Calculations on Zr4Ag3 (I4/mmm) with v2-sregTM yield a mean density of states in a window of roughly ±0.2 eV centred on E$_F$ of 0.583 states/eV per atom. Calculations on a $\mathrm{Mn_{Co}}$ center in CoPPd (P4/nmm, No. 129) (site fraction 1/8) with PBEsol yield a mean density of states in a window of roughly ±0.4 eV centred on E$_F$ of 0.406 states/eV per atom. With HSE06, we obtain for the (001) face of CuPd$_2$Zr (Pmmn, No. 59) (film 9.7 angstroms in thickness) a mean density of states in a window of roughly ±0.2 eV centred on E$_F$ of 0.453 states/eV per atom. Calculations on a neutral Ge vacancy (site 2 of 6) in Sn2SiGe3 (P1) (24-atom cell, from the pure elements) with PBEsol+SOC (remark: doubtful: it includes the strain energy of another functional's geometry) yield an energy of formation of 1.9 eV.